DFT results

Formula, Symmetry, Method, Remark, Highest zone-center phonon frequency [cm⁻¹]
Na2SnTeO6, P-31c, r2SCAN, without LO-TO splitting, 676
Tl2Hg3S4, C2/c, r2SCAN+rVV10, without LO-TO splitting, 352
InSi23, "Pm-3n, No. 223", r2SCAN, without LO-TO splitting, 470
CuInAl4S8, "R3m, No. 160", r2SCAN, without LO-TO splitting, 427
MgMn2O4, "Imma, No. 74", r2SCAN+U, without LO-TO splitting, 654
ZnSnF4, "P-1, No. 2", r2SCAN, without LO-TO splitting, 486
Cs2Ba2(CO3)3, "I213, No. 199", r2SCAN, without LO-TO splitting, 1472
K2Pt(CN)4, "Pccn, No. 56", r2SCAN, without LO-TO splitting, 2221
BaCu2O4, I41/a, r2SCAN, without LO-TO splitting, 675
ZnBeSe2, Cm, r2SCAN, without LO-TO splitting, 514
Ti2Ga3, "P4/m, No. 83", r2SCAN, without LO-TO splitting, 284
Cs2CrF6, Fm-3m, r2SCAN+U, without LO-TO splitting, 600
Ba7Al(BO3)6, "R-3, No. 148", r2SCAN, without LO-TO splitting, 1234
SnSb4Te7, "P-3m1, No. 164", r2SCAN+rVV10, without LO-TO splitting, 170
Sr9As4S15, "R3m, No. 160", r2SCAN+rVV10, without LO-TO splitting, 369
La2ScAlO6, "P21/c, No. 14", r2SCAN, without LO-TO splitting, 720
CaMgF4, "C2/c, No. 15", r2SCAN, without LO-TO splitting, 499
Bi2TeO6, "Cmce, No. 64", r2SCAN, has imaginary modes; without LO-TO splitting, 810
PaPt5, "F-43m, No. 216", r2SCAN, without LO-TO splitting, 273
CaAl2TeO6, "C2/c, No. 15", r2SCAN, has imaginary modes; without LO-TO splitting, 891
NaBa4B3N6, Im-3m, r2SCAN, without LO-TO splitting, 1655
Nb2TeO8, "C2/m, No. 12", r2SCAN, without LO-TO splitting, 941
CrTiWO6, "P42nm, No. 102", r2SCAN+U, without LO-TO splitting, 822
Ba4LaRu3O12, C2/m, r2SCAN, without LO-TO splitting, 772
Y2MnTe4, Fd-3m, r2SCAN+rVV10, without LO-TO splitting, 199
BaBeSiO4, Cm, r2SCAN, without LO-TO splitting, 977
Bi2ZrF11, "Ibam, No. 72", r2SCAN, has imaginary modes; without LO-TO splitting, 574
AgCrMo2O8, "P-3m1, No. 164", r2SCAN+U, has imaginary modes; without LO-TO splitting, 974
Y2MgRhO6, "P21/c, No. 14", PBEsol+U, without LO-TO splitting, 654
Zn4(P2S6)3, "C2/m, No. 12", r2SCAN+rVV10, without LO-TO splitting, 638
Sn2OF5, "C2/m, No. 12", r2SCAN, without LO-TO splitting, 735
BaTi6O13, "P-1, No. 2", r2SCAN, without LO-TO splitting, 848